r²SCAN gives an O atom (bonded to 2 In and 1 Ga; to 1 In and 2 Ga without the defect; 1.96 Å from the defect) at an O vacancy (charge +2; the missing O was bonded to 2 In, 1 Ga and 1 Zn; nearest metals Zn at 1.9 Å, Ga at 2.0 Å, In at 2.3 Å, In at 3.1 Å and In at 3.6 Å) in amorphous InGaZnO<sub>4</sub> with a low mass density of 5.24 g cm⁻³ (remark: such values missed their lab check; a learned potential made the glass; includes a lasting rearrangement of the glass) a quadrupole coupling C_Q of ¹⁷O of 4.41 MHz and a field-gradient asymmetry η of 0.82.